Simulation summary

formula; case; method; remark; computed mean energy of the fourth-lowest majority-spin Re d level in the gap (above the valence band edge) [eV]; computed bottom of the fourth-lowest majority-spin Re d level in the gap (above the valence band edge) [eV]; computed top of the fourth-lowest majority-spin Re d level in the gap (above the valence band edge) [eV]; filling of the fourth-lowest majority-spin Re d level in the gap [%]; share on Re of the fourth-lowest majority-spin Re d level in the gap [%]
Re-substituted InGaZnO4 (R3m, 11.1% of the Zn sublattice, 1.4×10²¹ cm⁻³); layer-segregated Ga–Zn crystal, periodic neutral dopants, host r2SCAN lattice, Wyckoff site symmetry 1, SOC off; TASK on r²SCAN geometries; "not checked against measurements; another form is close in energy, and other methods may prefer it"; 2.19; 2.16; 2.24; 100; 64